* inverse perovskite Sc3InC, r2SCAN structure: DFT (r2SCAN) (remark: its Fermi surface is small, so slight doping could change this greatly) average carrier speed at the Fermi level 2.54 ×10⁵ m/s